Simulation summary

Calculations on a V_Tb^0 center in Tb-Ni-Au compound TbNi4Au (#216) (pure-element reservoirs, 24-atom supercell) with PET-OMat-S (machine-learned potential) yield a formation energy of 4.87 eV.
With HSE06, we obtain for the (100) facet of Sr3SiO (#62) (14.1 Å thick film) a mean distance to the nearest neighbour of 2.639 Å, a distance between the film's outermost nuclei of 13.25 Å and a shortest distance between two atoms of 2.438 Å.
Calculations on the (001) facet of copper bismuth oxide (CuBiO3) (#14) (12.6 Å thick film) with HSE06 yield a mean distance to the nearest neighbour of 1.878 Å, a distance between the film's outermost nuclei of 11.33 Å and a shortest distance between two atoms of 1.780 Å.
Calculations on Zn3Sn2SiO9 (#5) with PBEsol yield a volume of 15.4 Å³ per atom.
Calculations on the (10-10) facet of Zr-Ru-Al compound ZrRuAl (#189) (8.4 Å thick film) with r2SCAN yield a work function of 3.81 eV.
Calculations on La2AsSe (#123) with PBEsol yield a lowest optical phonon at the zone centre (negative if imaginary) of 75.54 cm⁻¹.
With HSE06, we obtain for an As_i^0 center in scandium arsenide (Sc5As3) (#193) (As-rich limit, 32-atom supercell) (remark: doubtful: it includes the strain energy of another functional's geometry) a formation energy of -1.51 eV.
With HSE06, we obtain for the W-Ir-Pt-Al compound W3IrPtAl3 (#143) a formation energy of -0.14 eV per atom.
Calculations on a V_Al^0 center (next to 4 Ni) in Ni-Ag-Al compound NiAg2Al4 (#107) (pure-element reservoirs, 35-atom supercell) with HSE06 (remark: doubtful: it includes the strain energy of another functional's geometry) yield a formation energy of 1.21 eV.
Calculations on MgCd3Se3Te (P3m1) with MACE-MPA-0 (machine-learned potential) yield a bulk modulus of 38 GPa.
With LDA, we obtain for a V_As^0 center (next to 2 Al, 1 Ga and 1 In) in indium gallium aluminum arsenide (InGa2AlAs4) (#6) (32-atom supercell) a computed widest gap near the Fermi level of 0.334 eV and a computed gap between filled and empty levels of 0.000 eV.
With MS-B86bl, we obtain for Mn substituting for Nb (site 1 of 2) in Nb3Ni5Sb5 (P1) (1 in 6) (remark: doubtful: the moment doesn't fit the electron count, so bands are partly filled on this k-mesh) a net spin moment of the cell of 2.15 μB and a largest spin moment on one atom of 3.681 μB.
With r2SCAN, we obtain for the (110) facet of ruthenium iridium oxide (RuIrO4) (#109) (6.7 Å thick film) a surface energy of 2.16 J/m².
With PBEsol, we obtain for the (010) facet of Sc2NO (#15) (12.5 Å thick film) a density of states within about 0.2 eV of the Fermi level of 0.420 states/eV per atom.
Calculations on a Sn_Al center (next to 2 Co and 6 Fe) in Fe-Co-Al compound FeCoAl2 (#51) (on 1 of 16 sublattice sites) with r2SCAN+rVV10 (remark: doubtful: the run may have ended in a false, metastable or unconverged electronic or spin state) yield a density of states within about 0.4 eV of the Fermi level of 0.500 states/eV per atom, a spin polarisation near the Fermi level of -23.49 %, a net spin moment of the cell of 7.355 μB and a largest spin moment on one atom of 1.956 μB.
With PBEsol, we obtain for a Sb_Si center (site 2 of 2) in LuSi2NbO8 (#82) (on 1 of 8 sublattice sites) (remark: doubtful) a net spin moment of the cell of 0.092 μB and a largest spin moment on one atom of 0.008 μB.
With LDA, we obtain for a Nb_Pt center (next to 3 Se and 3 Te) in ordered PtSe1.2Te0.8 (#164) (on 1 of 20 sublattice sites) a density of states within about 0.4 eV of the Fermi level of 0.394 states/eV per atom.
With r2SCAN+SOC, we obtain for Zr substituting for Ti in HfTi2B4 (Immm) (1 in 10) (remark: doubtful: it includes the strain energy of another functional's geometry) a substitution energy of 0.63 eV.
With PBEsol, we obtain for the (11-20) facet of ordered Sn0.5Ge1.5C (#156) (5.4 Å thick film) a work function of 4.56 eV.
With HSE06, we obtain for gadolinium palladium gallium silicide (GdPd2Ga2Si) (#65) a density of states within about 0.4 eV of the Fermi level of 0.231 states/eV per atom, a spin polarisation near the Fermi level of -3.78 %, a shear modulus (Hill average) of 66.13 GPa, a Young's modulus (Hill average) of 169.2 GPa, a largest spin moment on one atom of 7.106 μB and a Poisson's ratio (Hill average) of 0.280.
With PBEsol, we obtain for a V_La^0 center in Sr-Mg-La-In compound SrMgLaIn (#216) (pure-element reservoirs, 32-atom supercell) a formation energy of 1.50 eV.
Calculations on a Re_Si center (site 1 of 2) in 4H-carborundum (on 1 of 16 sublattice sites) with r2SCAN yield a net spin moment of the cell of 1 μB.
With HISS+SOC, we obtain for a nanosheet of GaBNP (#12) (number of layers: 2) (remark: doubtful: the k-points may have missed a band edge, or a crossing of bands) a computed band gap of 2.64 eV.
Calculations on the (10-11) facet of copper antimonide (Cu2Sb3) (#167) (14.0 Å thick film) with SG4 yield a work function of 4.35 eV.